DFT results

Ru on Zn's site in zinc-blende ZnSe (F-43m) was studied in HSE06, where its emission bandwidth at 300 K for electron capture by a center of charge +1 equals 0.33 eV.
Au_Si–H_i in diamond cubic Si (net spin 1 μB at charge +1 and 2 μB at charge 0) was studied in r2SCAN (remark: the spin is unsure; such energies were too low in their lab check), where its vertical photoluminescence energy for electron capture at charge +1 equals 0.63 eV, its E_opt (vertical), electron photoionization to the conduction band from charge 0 equals 0.73 eV and its vertical absorption energy for exciting a valence band electron to the defect at charge +1 equals 0.15 eV.
the polar dissociation of an isolated TiHCl molecule to TiCl⁺ and H⁻ by electron impact was studied in r²SCAN-D4//ωB97X-D3(BJ) (remark: not checked against measurements), where its thermochemical threshold at 0 K equals 9.18 eV.
Dicarbonyl(cyclopentadienyl)(ethyl)ruthenium adsorbed on a full inhibitor layer of (dimethylamino)trimethylsilane (bound by SiMe3(NMe2) → SiC5H14N* + ½ H2; 1.9 per nm²), less one molecule per cell, on bare Ru(0001) surface (1.57 nm² cell) was studied in transition-state theory on optB88-vdW//r²SCAN+rVV10 (remark: not checked against measurements; with estimated vibrations), where its molecular desorption activation energy from the local Arrhenius slope at 250 °C equals 2.84 eV, its lg(k_des/s⁻¹), molecular desorption, T = 150 °C equals -14.0, its lg(k_des/s⁻¹), molecular desorption, T = 250 °C equals -7.5 and its lg(k_des/s⁻¹), molecular desorption, T = 350 °C equals -3.1.
Within HSE06, the point defect Os_Hf in monoclinic HfO2 (net spin 1 μB at charge +3 and 2 μB at charge +2) (remark: the host also self-traps holes; such barriers missed their lab check, and real ones can be far lower) is found to have an Eb,p (classical, CC diagram, q = +2 before capture) of 0.04 eV and a nonradiative hole capture barrier in the Marcus approximation, charge state +2 before capture of 0.05 eV.
C_Si–Zr_Si in low quartz (SiO2) (charge 0, C1 symmetry, local vibrational mode: the 4th highest of 5, in a phonon gap) was studied in r2SCAN (remark: the structure may be metastable in r2SCAN), where its fraction of the mode's kinetic energy on one O atom 1.36 Å from the defect C atom equals 0.04, its fraction of the mode's kinetic energy on a nearby Si atom (3rd largest contribution among 3 such atoms) equals 0.03 and its angle of the mode eigenvector to the crystallographic c axis at the defect's carbon atom equals 75 degrees.
Within LDA, (In, Sb) co-doped anatase TiO2 (4 In_Ti + 4 Sb_Ti in 8 f.u.) (lowest arrangement found, stress-free, space group I-4m2, the ideal anatase cell's axes a ≤ b, single domain at 0 K and fixed strain) (remark: the same calculation in r2SCAN+rVV10 missed its lab check) is found to have an average static permittivity ⟨εs⟩ of 10.2, a static dielectric tensor component εaa of 10.6, a b-axis static dielectric constant of 10.6 and a static εr along c of 9.31.
Within r2SCAN, an O atom (bonded to 2 In and 1 Zn; 3.66 Å from the defect) at an O vacancy holding one H (charge +1; as H on metal; the missing O was bonded to 1 In and 3 Zn; nearest metals Zn at 2.0 Å, Zn at 2.1 Å, Zn at 2.4 Å, In at 2.5 Å and In at 3.0 Å) in amorphous indium gallium zinc oxide with an atomic ratio of In:Ga:Zn = 3:1:1 (remark: such values missed their lab check; a learned potential made the glass) is found to have a ¹⁷O QCC (C_Q) of 4.71 MHz and an electric field gradient asymmetry parameter of 0.83.